First-principles data

TiTcPtAl (space group F-43m, no. 216), neutral titanium-on-aluminum antisite (Ti_Al), pure-element reservoirs, 32-atom supercell by MACE-MPA-0 (machine-learned potential) -> formation energy 0.28 eV
InGa3Se2S2 (space group P-3m1, no. 164), neutral vacant gallium site (Vac_Ga) (next to 1 In and 3 S), pure-element reservoirs, 48-atom supercell by PET-OMat-S (machine-learned potential) (remark: doubtful: it includes the strain energy of another functional's geometry) -> formation energy 2.12 eV
BaMnIrAs2 (space group I-4m2), neutral Mn vacancy, 25-atom cell, from the pure elements by r2SCAN (remark: not the ground state) -> formation energy 0.92 eV
Ta5W2VC8 (space group Cm, no. 8), neutral vacant carbon site (Va_C) (next to 3 Ta and 3 W), pure-element reservoirs, 48-atom supercell by mBEEF (remark: doubtful: it includes the strain energy of another functional's geometry) -> formation energy -0.42 eV